Compound & System & Method & Remark & Optical permittivity perpendicular to c & Optical permittivity along c \\
\hline
wurtzite Al0.67Sc0.33N with La on 16.7% of the cation sites & (0001) film at 0% biaxial strain, one quasi-random Al24Sc16La8N48 cell & DFT (LDA) & the same calculation in r2SCAN+rVV10 missed its lab check & 6.41 & 6.57 \\
La-doped wurtzite AlN with La on 33.3% of cation sites & (0001) thin film under -3% biaxial strain, one quasirandom Al$_{32}$La$_{16}$N$_{48}$ supercell & r2SCAN+rVV10 & this method missed its lab check & 6.06 & 6.16 \\